DFT results

According to DFT (PBEsol), InAl7N8 in P3m1 (+2% biaxial strain in the (10-10) plane, other dimensions held) has a hole effective mass (harmonic mean over directions) of 0.757 m₀ and an average in-plane stress (tensile positive) of 8.405 GPa.
At the r2SCAN+rVV10 level, Al2Ga3InAs6 in P3m1, #156 shows a hole effective mass (harmonic mean over directions) of 0.216 m₀.